Simulation summary

compound & symmetry & case & theory & remark & result \\
\hline
SnSrS$_{2}$F & P4/nmm & - & PET-MAD-S 1.6 (machine-learned potential) & - & minimum optical phonon frequency ω$_{min}$ at the Γ point (imaginary modes negative) 38.29 cm-1 \\
TeSe$_{2}$ & C2 & neutral lithium interstitial ($\mathrm{Li_{i}}$), Te-rich environment, 24 atoms per supercell & vdW-DF-C09 & doubtful: it includes the strain energy of another functional's geometry & formation energy E$_{f}$ -0.86 eV \\
(110)-oriented ZnZr$_{5}$ surface & P4/mmm & 4.5 Å thin film & DFT-r2SCAN & - & electronic DOS in a window of about ±0.2 eV centered on the Fermi energy 1.181 states/eV per atom \\
Na6CdGe2 & C2/m & neutral Na-on-Cd antisite, 36-atom cell, from the pure elements & MS-B86bl & doubtful: it includes the strain energy of another functional's geometry & formation energy E$_{f}$ 1.06 eV \\
Sn$_{2}$Sr$_{5}$BaTe$_{8}$ & Amm2 & - & DFT-HSE06 & - & calculated band gap E$_{g}$ 1.36 eV \\
CoCaBaN$_{2}$ & C2/m & sulfur substitutional on nitrogen ($\mathrm{S_{N}}$) (5-fold site), 12.5% S doping & HSE03 & - & net spin magnetisation per cell 7 Bohr magnetons; maximum local spin moment 1.819 Bohr magnetons \\
rutile VO2 & P42/mnm & Si substituting for O, 25% Si & DFT-PBEsol & - & unit cell dimension a 5.067 Å; lattice parameter c 2.750 Å; mean dopant–neighbour distance over the 3 closest atoms 2.485 Å; atomic volume change ΔΩ/Ω$_{0}$ 19.94 % \\
TaSe3 & P21/m & Sr substituting for Ta (site 1 of 2), 1 in 12 & HISS & - & electronic DOS in a window of about ±0.4 eV centered on the Fermi energy 0.093 states/eV per atom \\
NiHf$_{6}$Se$_{2}$ & P-62m & - & DFT-PBEsol & - & minimum optical phonon frequency ω$_{min}$ at the Γ point (imaginary modes negative) 83.12 cm-1 \\
Sn$_{2}$Zr$_{2}$S$_{7}$Se & P3m1 & bromine substitutional on sulfur ($\mathrm{Br_{S}}$) (site 5 of 7), 3.57% Br doping & HSE06+D3(BJ) & - & calculated largest gap near E$_{F}$ 1.000 eV; calculated gap between the highest occupied and lowest unoccupied levels 0.000 eV \\
AlIn$_{3}$As$_{2}$Sb$_{2}$ & Amm2 & neutral vacancy on the antimony sublattice ($\mathrm{V_{Sb}}$), 32-atom cell, chemical potentials of the pure elements & SevenNet-l3i5 (machine-learned potential) & - & formation energy E$_{f}$ 1.74 eV \\
CaMg3Zn8 & Cm & neutral Zn vacancy (site 3 of 4), 36-atom cell & DFT-r2SCAN & - & electronic DOS in a window of about ±0.4 eV centered on the Fermi energy 0.291 states/eV per atom \\